Calculated properties

Calculations on antipolar orthorhombic (Pbca) HfO2 with Al on 6.25% of the cation sites and compensating vacancies on 1.56% of the O sites (clamped to the polar phase's (001) plane at +3% biaxial strain, in its own lowest orientation, one quasi-random Hf30Al2O63 cell) with r2SCAN+rVV10 (remark: not checked against measurements) yield an energy relative to the monoclinic film of 101.9 meV per formula unit.